1. Rb4HClBr2 in P2/m: SevenNet-0 (machine-learned potential) lowest optical phonon at the zone centre (negative if imaginary) 35.23 cm⁻¹
2. In$_3$Al$_2$P$_2$Sb$_3$ in R3m, rhombohedral, +1.5% strain applied along the [1$\bar{1}$00] axis: HSEsol calculated band gap 0.00 eV